DFT-r2SCAN predicts that a Sn-on-Al substitution (SnAl) in corundum (Al2O3) (charge -1) (remark: such values missed their lab check) has an initial-state contribution to the O 1s XPS binding-energy shift from the pristine crystal, averaged over 3 atoms 2.2 Å from the defect centre of -1.12 eV, an initial-state contribution to the O 1s XPS binding-energy shift from the pristine crystal, averaged over 3 atoms 2.4 Å from the defect centre of -0.75 eV, an initial-state contribution to the O 1s XPS binding-energy shift from the pristine crystal, averaged over 3 atoms 3.0 Å from the defect centre of -0.19 eV and an initial-state contribution to the O 1s XPS binding-energy shift from the pristine crystal, averaged over 2 atoms 4.2 Å from the defect centre of -0.72 eV.